Computed values

| Crystal | System | Functional | Remark | Result |
|---|---|---|---|---|
| Ni/Si-terminated NiSi(111) with one Si atom 0.3 Å below the surface replaced by Ge | c > a > b cell setting | BEEF-vdW on rescaled rev-vdW-DF2 geometries | the same calculation in rev-vdW-DF2 missed its lab check on pure metals | energy to replace one silicon atom with germanium using the elemental solids as reservoirs -0.12 eV; energy of segregation from the corresponding site 4.9 Å deep to this site (negative if favorable) -0.60 eV |
| gaseous TaF4(NH2) | name: amidotetrafluorotantalum | ωB97X-D3(BJ) | - | largest angle subtended at Ta by F and N 119 degrees |
| H-terminated 4H-SiC(0001̄) | neutral S atom on C's site, cell area 0.98 nm² | HSE06-D3(BJ)//r2SCAN+rVV10 | r2SCAN+rVV10 missed its lab check; includes a rearrangement of the surface | segregation energy from the fifth atomic layer to the third atomic layer (negative if favourable) -0.26 eV |
| non-crystalline In–Ga–Zn oxide with [In]:[Ga]:[Zn] = 1:1:2 | Zn atom (neighbours O at 1.90, 1.94, 1.94 and 2.02 Å; nearest metal Zn at 3.07 Å; 2.49 Å from the defect) at interstitial H (charge +1; as a hydroxyl; nearest metals Zn at 2.5 Å, Zn at 2.6 Å, Zn at 2.6 Å, Zn at 2.9 Å and Zn at 3.0 Å) | HSE06 on r2SCAN geometries | such values missed their lab check; a learned potential made the glass; includes a lasting rearrangement of the glass | ⁶⁷Zn quadrupole coupling constant (C_Q) 17.4 MHz; ηQ 0.16 |
| hydroxylated bixbyite In₂O₃(111) surface with 3.4 bridging OH/nm² | band of the bend of OH bonded to two In (3 modes per cell), 1.8 nm² surface cell | GGA-PBEsol | not checked against measurements | IR band intensity per simulation cell (electric field along the surface normal) 0.5 km/mol |
| N on C's site with added H near the interface of SiO2 on 4H-SiC(11-20) | 2.4 Å from interface 1, 4H-SiC side | HSE | one site in one model; the passivant doesn't stay bonded at the defect; its depth differs with its charge; not checked against measurements | hydrogen binding energy referenced to the isolated atom (εF = E_VBM of 4H-SiC, positive if favorable) 2.25 eV |
| gas-phase dissociative electron attachment e⁻ + GaMe3(SMe2) → GaMe2(SMe2)⁻ (as loosely held pieces) + CH3 | - | B2GP-PLYP-D3(BJ)//ωB97X-D3(BJ) | not checked against measurements | thermodynamic threshold (T = 0 K) 2.60 eV |
| ZB indium(III) phosphide | Au replacing In, net magnetization 1 μB (q = -1), 0 μB (q = -2) | HISS | this method missed its lab check | (-/2-) level relative to the valence band maximum 0.98 eV; (-/2-) level's depth below the conduction band minimum 0.74 eV |